Calculated properties

compound; system; method; remark; nuclear quadrupole coupling constant C_Q of ⁷¹Ga [MHz]
a-InGaZnO4; "Ga atom (bonded to 5 O; 2.33 Å from the defect) at interstitial H (charge -1; as a hydroxyl; nearest metals Ga at 2.3 Å, In at 2.8 Å, In at 2.9 Å, In at 3.2 Å and In at 3.3 Å)"; LAK on r2SCAN geometries; "such values missed their lab check; a learned potential made the glass; it may ionize in a larger cell; metals trap two of the electrons, and in HSE06 such forms are almost never as stable as charge +1"; -13.0